aqueous reaction Si(OCH3)3(CH2OC(O)(C(CH3)(=CH2))) + H2O → Si(OH)(OCH3)2(CH2OC(O)(C(CH3)(=CH2))) + CH3OH, purely implicit solvation in pure water, undissociated molecules at 1 M by LC-ωPBE-D3(BJ)/SMD//B3LYP-D4 (remark: checked against only a few measurements) -> G(products) − G(reactants) at 25 °C -13.7 kJ/mol
aqueous HCl + Si(OH)3(N(SiH3)2) reaction that gives SiCl(OH)3 + SiH3(NHSiH3), purely implicit solvation in pure water, undissociated molecules at 1 M by LC-ωPBE-D3(BJ)/SMD//B3LYP-D4 (remark: checked against only a few measurements) -> G(products) − G(reactants) at 25 °C -26.2 kJ/mol
HCl + Si(OH)3(NH2) reaction yielding NH3 + SiCl(OH)3 in water, purely implicit solvation in pure water, undissociated molecules at 1 M by ωB97M-V/C-PCM//B3LYP-D4 (remark: checked against only a few measurements) -> G(products) − G(reactants) at 25 °C -34.8 kJ/mol
aqueous HCl + Sb(OH)2(OSb(OH)2) reaction that gives SbCl(OH)2 + Sb(OH)3, purely implicit solvation in pure water, undissociated molecules at 1 M by r2SCAN-D4/SMD//B3LYP-D4 (remark: checked against only a few measurements) -> G(products) − G(reactants) at 25 °C -55.6 kJ/mol
the aqueous reaction NH3 + Si(OH)3(OAl(OH)2(H2O)) → Si(OH)4 + Al(OH)2(NH2)(H2O), undissociated molecules at 1 mol/L in pure water, no explicit solvent by r2SCAN-D4/SMD//B3LYP-D4 (remark: checked against only a few measurements) -> G(products) − G(reactants) at 25 °C -8.7 kJ/mol
Si(NH2)(NHSiH3)3 + H2SO4 → NH3 + Si(NHSiH3)3(OS(O)2(OH)) in aqueous solution, purely implicit solvation in pure water, undissociated molecules at 1 M by LC-ωPBE-D3(BJ)/SMD//B3LYP-D4 (remark: checked against only a few measurements) -> G(products) − G(reactants) at 25 °C -81.8 kJ/mol
the aqueous reaction H3PO4 + Ge(OH)3(OGe(OH)3) → P(O)(OH)2(OGe(OH)3) + Ge(OH)4, undissociated molecules at 1 mol/L in pure water, no explicit solvent by DLPNO-CCSD(T)/CBS//B3LYP-D4 plus ωB97M-V/SMD solvation (remark: checked against only a few measurements) -> G(products) − G(reactants) at 25 °C -0.3 kJ/mol
conversion of H3PO4 and SiH(OH)2(OSiH3) to P(O)(OH)2(OSiH(OH)2) and SiH3(OH) in aqueous medium, purely implicit solvation in pure water, undissociated molecules at 1 M by DLPNO-CCSD(T)/CBS//B3LYP-D4 plus ωB97M-V/SMD solvation (remark: checked against only a few measurements) -> G(products) − G(reactants) at 25 °C 12.0 kJ/mol
aqueous HCl + Sn(OH)3(OSn(OH)3) reaction that gives SnCl(OH)3 + Sn(OH)4, purely implicit solvation in pure water, undissociated molecules at 1 M by ωB97M-V/SMD//B3LYP-D4 (remark: checked against only a few measurements) -> G(products) − G(reactants) at 25 °C -66.0 kJ/mol, electronic energy of reaction -51.1 kJ/mol
H2O + Si(OH)(CH2SiH3)3 reaction yielding SiH3(CH3) + Si(OH)2(CH2SiH3)2 in water, purely implicit solvation in pure water, undissociated molecules at 1 M by r2SCAN-D4/SMD//B3LYP-D4 (remark: checked against only a few measurements) -> G(products) − G(reactants) at 25 °C -102.1 kJ/mol
aqueous reaction NH3 + Ga(OH)2(NHGa(OH)2(H2O))(H2O) → Ga(OH)2(NH2)(H2O) + Ga(OH)2(NH2)(H2O), purely implicit solvation in pure water, undissociated molecules at 1 M by r2SCAN-D4/SMD//B3LYP-D4 (remark: checked against only a few measurements) -> G(products) − G(reactants) at 25 °C -49.0 kJ/mol
the aqueous reaction Si(OH)(CH3)2(OSi(OH)3) + H2O → Si(OH)2(CH3)2 + Si(OH)4, undissociated molecules at 1 mol/L in pure water, no explicit solvent by ωB97M-V/C-PCM//B3LYP-D4 (remark: checked against only a few measurements) -> G(products) − G(reactants) at 25 °C 3.8 kJ/mol
H2O + SiH2(OH)(AsH2) reaction yielding SiH2(OH)2 + AsH3 in water, purely implicit solvation in pure water, undissociated molecules at 1 M by ωB97M-V/C-PCM//B3LYP-D4 (remark: checked against only a few measurements) -> G(products) − G(reactants) at 25 °C -87.2 kJ/mol
SiH3F + H2O reaction yielding SiH2F(OH) + H2 in water, purely implicit solvation in pure water, undissociated molecules at 1 M by r2SCAN-D4/SMD//B3LYP-D4 (remark: checked against only a few measurements) -> G(products) − G(reactants) at 25 °C -91.1 kJ/mol
the aqueous reaction HF + Ga(OH)2(OGa(OH)2(H2O))(H2O) → GaF(OH)2(H2O) + Ga(OH)3(H2O), undissociated molecules at 1 mol/L in pure water, no explicit solvent by ωB97M-V/SMD//B3LYP-D4 (remark: checked against only a few measurements; the continuum hydrates HF too weakly) -> G(products) − G(reactants) at 25 °C -4.4 kJ/mol, electronic energy of reaction 10.5 kJ/mol
HF + Si(OH)3(NHSiF3) reaction yielding SiF3(NH2) + SiF(OH)3 in water, purely implicit solvation in pure water, undissociated molecules at 1 M by DLPNO-CCSD(T)/CBS//B3LYP-D4 plus ωB97M-V/SMD solvation (remark: checked against only a few measurements; the continuum hydrates HF too weakly) -> G(products) − G(reactants) at 25 °C -79.1 kJ/mol
the aqueous reaction CH3C(O)OOH + SiH(GeH3)(SiH3)2 → CH3COOH + Si(OH)(GeH3)(SiH3)2, undissociated molecules at 1 mol/L in pure water, no explicit solvent by PBE0-D3(BJ)/SMD//B3LYP-D4 (remark: checked against only a few measurements) -> G(products) − G(reactants) at 25 °C -387.8 kJ/mol
aqueous reaction HF + C6H15FSi4 (SMILES F[Si]12C[SiH]3C[SiH](C[SiH](C3)C1)C2) → C6H16F2Si4 (SMILES C[SiH]1C[SiH]2C[SiH](C1)C[Si](F)(F)C2), purely implicit solvation in pure water, undissociated molecules at 1 M by LC-ωPBE-D3(BJ)/SMD//B3LYP-D4 (remark: checked against only a few measurements; the continuum hydrates HF too weakly) -> G(products) − G(reactants) at 25 °C -86.2 kJ/mol
the aqueous reaction NH2OH + Ge(OH)3(OSiH3) → Ge(OH)3(ONH2) + SiH3(OH), undissociated molecules at 1 mol/L in pure water, no explicit solvent by PBE0-D3(BJ)/SMD//B3LYP-D4 (remark: checked against only a few measurements) -> G(products) − G(reactants) at 25 °C 15.7 kJ/mol
aqueous transformation of the reactants HCl and Al(OH)2(NHAl(OH)2(H2O))(H2O) into the products Al(OH)2(NH2)(H2O) and AlCl(OH)2(H2O), purely implicit solvation in pure water, undissociated molecules at 1 M by r2SCAN-D4/SMD//B3LYP-D4 (remark: checked against only a few measurements) -> G(products) − G(reactants) at 25 °C -68.9 kJ/mol
the aqueous reaction CH3C(O)OOH + GeH2(SiH3)2 → CH3COOH + GeH2(SiH3)(OSiH3), undissociated molecules at 1 mol/L in pure water, no explicit solvent by PBE0-D3(BJ)/SMD//B3LYP-D4 (remark: checked against only a few measurements) -> G(products) − G(reactants) at 25 °C -398.1 kJ/mol
Si(OH)2(CH3)(OSiH3) + H2O2 reaction yielding Si(OH)2(CH3)(OOH) + SiH3(OH) in water, purely implicit solvation in pure water, undissociated molecules at 1 M by ωB97M-V/C-PCM//B3LYP-D4 (remark: checked against only a few measurements) -> G(products) − G(reactants) at 25 °C 26.1 kJ/mol
Si(OH)3(CH3) + NH2OH reaction yielding CH4 + Si(OH)3(ONH2) in water, purely implicit solvation in pure water, undissociated molecules at 1 M by ωB97M-V/C-PCM//B3LYP-D4 (remark: checked against only a few measurements) -> G(products) − G(reactants) at 25 °C -90.7 kJ/mol
aqueous HCl + Si(OH)3(OAl(OH)2(H2O)) reaction that gives Si(OH)4 + AlCl(OH)2(H2O), purely implicit solvation in pure water, undissociated molecules at 1 M by LC-ωPBE-D3(BJ)/SMD//B3LYP-D4 (remark: checked against only a few measurements) -> G(products) − G(reactants) at 25 °C -21.4 kJ/mol
aqueous reaction HF + Si(OH)2(NHSiH3)(OP(O)(OH)2) → SiH3(NH2) + SiF(OH)2(OP(O)(OH)2), purely implicit solvation in pure water, undissociated molecules at 1 M by ωB97M-V/C-PCM//B3LYP-D4 (remark: checked against only a few measurements) -> G(products) − G(reactants) at 25 °C -62.5 kJ/mol
SiF3(NHSiH3) + NH3 reaction yielding SiH3(NH2) + SiF3(NH2) in water, purely implicit solvation in pure water, undissociated molecules at 1 M by ωB97M-V/SMD//B3LYP-D4 (remark: checked against only a few measurements) -> G(products) − G(reactants) at 25 °C 0.7 kJ/mol, electronic energy of reaction 8.7 kJ/mol
HCl + Ge(OH)(GeH3)3 reaction yielding H2O + GeCl(GeH3)3 in water, purely implicit solvation in pure water, undissociated molecules at 1 M by PBE0-D3(BJ)/SMD//B3LYP-D4 (remark: checked against only a few measurements) -> G(products) − G(reactants) at 25 °C -65.1 kJ/mol
aqueous NH2OH + Ge(OH)3(OGe(OH)3) reaction that gives Ge(OH)3(ONH2) + Ge(OH)4, purely implicit solvation in pure water, undissociated molecules at 1 M by ωB97M-V/C-PCM//B3LYP-D4 (remark: checked against only a few measurements) -> G(products) − G(reactants) at 25 °C 10.7 kJ/mol
conversion of H3PO4 and SiF2(OH)(OSiH3) to SiF2(OH)(OP(O)(OH)2) and SiH3(OH) in aqueous medium, purely implicit solvation in pure water, undissociated molecules at 1 M by ωB97M-V/SMD//B3LYP-D4 (remark: checked against only a few measurements) -> G(products) − G(reactants) at 25 °C 23.0 kJ/mol, electronic energy of reaction 20.0 kJ/mol
the aqueous reaction HF + SnH3(SiH3) → SiH3F + SnH4, undissociated molecules at 1 mol/L in pure water, no explicit solvent by LC-ωPBE-D3(BJ)/SMD//B3LYP-D4 (remark: checked against only a few measurements; the continuum hydrates HF too weakly) -> G(products) − G(reactants) at 25 °C -82.4 kJ/mol
S(O)2(OH)(OOH) + GeH2(GeH3)2 reaction yielding H2SO4 + GeH2(GeH3)(OGeH3) in water, purely implicit solvation in pure water, undissociated molecules at 1 M by ωB97M-V/C-PCM//B3LYP-D4 (remark: checked against only a few measurements) -> G(products) − G(reactants) at 25 °C -356.2 kJ/mol
the aqueous reaction CH3C(O)OOH + GeH2(OH)(GeH3) → CH3COOH + GeH(OH)2(GeH3), undissociated molecules at 1 mol/L in pure water, no explicit solvent by LC-ωPBE-D3(BJ)/SMD//B3LYP-D4 (remark: checked against only a few measurements) -> G(products) − G(reactants) at 25 °C -383.3 kJ/mol